Simulation summary

| formula | case | method | remark | quadrupole coupling C_Q of ⁶⁷Zn [MHz] |
|---|---|---|---|---|
| InGaZnO4 (amorphous, quench rate = 270 K/ps) | Zn atom (bonded to 4 O; 3.94 Å from the defect) at an O vacancy (charge +2; the missing O was bonded to 1 In, 1 Ga and 2 Zn; nearest metals In at 2.2 Å, Ga at 2.4 Å, Zn at 2.4 Å, Zn at 2.5 Å and In at 3.6 Å) | LAK on r2SCAN geometries | such values missed their lab check; a learned potential made the glass | 28.1 |